Calculated properties

* HfSiO4 (I41/amd), Al on Si's site next to N on O's site, charge +1, spin 1/2, about C1 symmetry: r2SCAN on HSE06 geometries (remark: this charge is never the stable one) summed spin population Σρ(Al) 0.00 electrons, summed spin population Σρ(Hf) -0.01 electrons, summed spin population Σρ(N) 0.81 electrons, summed spin population Σρ(O) 0.18 electrons, summed spin population Σρ(Si) 0.01 electrons
* 2H-AlN, pair made of hafnium substituting for aluminum and oxygen substituting for nitrogen, charge -1, Cs symmetry, atom: the defect's O, with 3 Al and 1 Hf as neighbours: RPBE at r2SCAN's lattice highest single-atom vibrational wavenumber with all other atoms frozen 692 cm⁻¹
* bare C54-TiSi2(001), surface Ti atom (bonded to H and 7 Si, and to C and Al of the adsorbate; 0.1 Å above the adsorbate-free surface's top heavy atom) beside reacted AlMeCl2 (inserted into a surface bond), coverage 0.64 per nm²: r2SCAN ΔSCF on r2SCAN+rVV10 geometries (remark: its lab check passed, but had no case like this; the thin slab distorts; the surface is metastable, as it has a lower form; other products may be lower) titanium 2p3/2 core-electron binding energy shift (ΔCEBE) from the same level in the substrate 0.55 eV, Ti 2p3/2 core-level shift excluding final-state screening, relative to the same line of the substrate 0.87 eV, Ti 2p3/2 core-level shift from the substrate line (final-state part only) -0.32 eV
* h-BN, pair made of silicon substituting for boron and a missing boron atom, at the measured lattice, charge -3, spin 1/2, about C1 symmetry, nucleus: N with 2 B at 1.44 to 1.57 Å and 1 Si at 1.69 Å, part of the defect, 1.69 Å from the atom with the most spin: DD-PBE0 on HSE06 geometries ¹⁴N isotropic hyperfine coupling constant 24.9 MHz, nitrogen-14 anisotropic hyperfine parameter (A∥ − a)/2 4.29 MHz, ¹⁴N NQCC -3.33 MHz, atomic spin population (Voronoi partitioning) 0.075 electrons
* the aqueous cleavage of the Si-C bond of SiF3-CH2NH2 (a cluster model of a low-k film, as made or after a plasma) by HF, 3 further explicit waters, etchant at 1 mol/L, associative path: LC-ωPBE-D3(BJ)/SMD//B3LYP-D4 (remark: this method missed its lab check) relative Gibbs energy of the post-reaction complex (25 °C, separated reactants as zero) -172.9 kJ/mol
* *CHCCCHCHO + *O → *CHCCCHCO + *OH on Rh(100): r2SCAN+rVV10//rev-vdW-DF2 (remark: the same calculation in rev-vdW-DF2 missed its lab check) E_TS − E_IS, with the reactants adsorbed separately as the initial state 1.34 eV
* surface-fluorinated monoclinic HfO2(-111) (F coverage: 18.3 atoms/nm²), ligand transfer F* + SiFCl3 → Cl* + SiF2Cl2, which hands Cl to a top Hf atom (originally bonded to 5 F and 3 O), in-plane supercell area: 1.31 nm2: rev-vdW-DF2//r2SCAN+rVV10 (remark: r2SCAN+rVV10 missed its lab check on barriers; other bonds change too; the barrier may be largely the molecule's release from another site; the product has a lower form; the starting site has a lower form; the surface is metastable, as it has a lower form) overall barrier including desorption (largest rise from any state to a later one) 1.15 eV
* bare wurtzite ZnO(10-10) surface, C atom (in C4H12NSi; bonded to 3 H and C; one of 2 alike) of the adsorbed product of the step SiH2(NEt2)2 → SiH2(NEt2)* + NEt2*, at a coverage of 0.75/nm²: r2SCAN on r2SCAN+rVV10 geometries (remark: the product may have lower forms) ground-state Bader charge of C 0.00 e, q_Bader(C) with the core hole (hole charge included) -1.13 e, Bader electron gain ΔN of the adsorbate in response to core ionization (overestimates the transferred charge) 0.12, peak-to-peak variation of the initial-state carbon 1s shift among like atoms 0.31 eV